Computed values

Compound; Case; Theory; Remark; Calculated mean energy of the in-gap impurity band above the valence band maximum [eV]; Calculated E_bottom(in-gap impurity band) − EV [eV]; Calculated upper edge of the dopant-induced band in the gap with respect to the valence-band maximum [eV]; Filling factor of the impurity band within the energy gap [%]; Degree of localisation on Se of the impurity band in the gap [%]; Contribution of the atoms neighboring Se to the in-gap impurity band [%]
heavily Se-doped 4H-SiC (P6_3mc) with 6.25% substitution on the Si sublattice (3.0×10²¹ cm⁻³); neutral dopant in a periodic supercell, quasi-cubic site with 4 C neighbors, undoped r2SCAN lattice parameters, Cs site symmetry, without SOC; r2SCAN; "not checked against measurements; another form is close in energy, and other methods may prefer it"; 1.60; 0.42; 2.21; 100; 28; 44